Within PET-MAD-S 1.6 (machine-learned potential), Al$_3$B$_4$N$_6$As (R3m) ((0001) in-plane biaxial strain of +0.8%) is found to have a volume of 9 Å³/atom.
Within r²SCAN+D3(BJ), C10H8Br2F2Sb2Pt (P-1) (+2% biaxial strain in the (100) plane) is found to have a volume of 14 Å³/atom.